Computed values

Compound & System & Method & Remark & Result \\
\hline
substitutional Ga at the Ru site 4.3 Å below the Al-terminated RuAl(100) surface & - & r2SCAN+rVV10 on rescaled rev-vdW-DF2 geometries & the same calculation in rev-vdW-DF2 missed its lab check on pure metals & substitution energy of Ga for Ru (Ga referenced to gas-phase GaH3 minus 3/2 H2, Ru to solid Ru) -1.27 eV \\
a-SiO2 slab with 4.1 surface OH per nm² & reaction O-H* + MoCl5 → O-MoCl4* + HCl at a full inhibitor layer of phenylphosphonic acid (bound by PhPO3H2 + OH* → PC6H6O3* + H2O; 3.4 per nm²), less one molecule per cell,, 1.45 nm² cell & optB88-vdW//r2SCAN+rVV10 & not checked against measurements; from a constrained structure, not a true saddle; one patch of a glass that a learned potential made; the slab has a lower form & apparent activation energy relative to the separated reactants 0.41 eV; transition-state energy relative to the adsorbed state 2.30 eV; transition-state destabilization by the inhibitor (positive if raised), inhibited minus uninhibited surface at their respective best sites 1.03 eV \\
gaseous CH3Cl & name: chloromethane & PBE0-D3(BJ)//ωB97X-D3(BJ) & - & ionization energy without geometry relaxation 11.18 eV; adiabatic ionisation energy 11.01 eV \\
reaction Ir(acac)(CO)2* + H* → Ir(CO)2* + Hacac* on Ir(111) & Hacac: acetylacetone (enol), acac: acetylacetonate & RPBE//rev-vdW-DF2 & the saddle is only one stage's, and another may be higher; DFT didn't follow the whole path; the saddle is mainly another motion than the bond's breaking & transition-state energy relative to the separately adsorbed reactants 1.98 eV \\
hydroxylated α-Al2O3(0001), with 15.3 bridging OH per nm² & reaction O-SiMe2(NMe2)* + H2O → O-SiMe2(OH)* + HNMe2 (co-reactant's ligand exchange; following O-H* + SiMe2(NMe2)2 → O-SiMe2(NMe2)* + HNMe2; the grafted Si is bonded to one O of the surface), 1.37 nm² cell & transition-state theory on RPBE//r2SCAN+rVV10 & r2SCAN+rVV10 missed its lab check on barriers & log10 of the reaction rate per free site in s⁻¹ from the gas at 1 Torr and 100 °C -19.9; log10 of the reaction rate per free site in s⁻¹ from the gas at 1 Torr and 200 °C -15.4; log10 of the reaction rate per free site in s⁻¹ from the gas at 1 Torr and 300 °C -12.5; log10 of the reaction rate per free site in s⁻¹ from the gas at 1 Torr and 400 °C -10.4; log₁₀ of the first-order rate constant for reaction from the adsorbed state, in s⁻¹, at 100 °C -12.2; log₁₀ of the first-order rate constant for reaction from the adsorbed state, in s⁻¹, at 200 °C -7.2 \\
hexagonal GaN (P63mc) with Be substituting for 6.25% of the Ga atoms (2.7×10²¹ cm⁻³) & periodic array of neutral dopants, at the undoped r2SCAN lattice, no spin-orbit coupling & LAK on r2SCAN geometries & the same calculation in HSE06 missed its lab check & optical (conductivity) effective mass of holes 1.52 m_0; plasma energy E_p without background dielectric screening 1.58 eV \\
gas-phase ion-pair formation e⁻ + SiH2(nBu) → SiH(nBu)⁺ + H⁻ + e⁻ & - & CCSD(T)//ωB97X-D3(BJ) & not checked against measurements & minimum energy thermochemically required for the reaction at 0 K 9.76 eV \\
lone V atom on a substrate-free pristine 1T-PtSe2 single layer & - & rev-vdW-DF2 on r2SCAN+rVV10 geometries & not checked against measurements & energy barrier for passing through the monolayer from its lowest-energy site 1.72 eV \\